Calculated properties

formula; case; theory; remark; result
bare (010) surface of NiSi (space group Pnma, b < a and b < c); "surface Si atom (bonded to 4 Ni and Si, and to I of the adsorbate; level with the adsorbate-free surface's top heavy atom; one of 2 alike) beside reacted SiI4 (split into I2Si (on Ni and Si) and 2 × I (on Ni and Si)), coverage 0.89 per nm²"; r2SCAN+rVV10; "the thin slab distorts; the surface is metastable, as it has a lower form; other products may be lower"; "shortest bond length Si-Ni 2.26 Å; longest bond length Si-Ni 2.37 Å; bond length Si-Si 2.51 Å; bond length Si-I (to the adsorbate) 2.72 Å"
clean NiAl(110) surface; Si atom (bonded to 2 Ni and Al of the surface) of reacted SiI4 (split into Si (on Al and Ni) and 4 × I (on Al and Ni)), coverage 1.08 per nm²; r2SCAN+rVV10; other products may be lower; "shortest bond length Si-Ni (to the surface) 2.20 Å; longest bond length Si-Ni (to the surface) 2.41 Å; bond length Si-Al (to the surface) 2.65 Å; height above the adsorbate-free surface's top heavy atom 1.7 Å"